Calculated properties

We ran GGA-PBEsol on Sr2RuSnO6 (space group C2/m) (+1.5% shear strain between [010] and [001]) and found that its density of states within about 0.2 eV of the Fermi level is 0.489 states/eV per atom, its spin polarisation near the Fermi level is -99.28 %, its largest spin moment on one atom is 1.372 μB, its energy relative to the unstrained cell is 0.407 meV/atom and its shear stress is 0.654 GPa. We ran r2SCAN meta-GGA on Ta2NbP3 (space group P-6, No. 174) and found that its density of states within about 0.2 eV of the Fermi level is 0.379 states/eV per atom.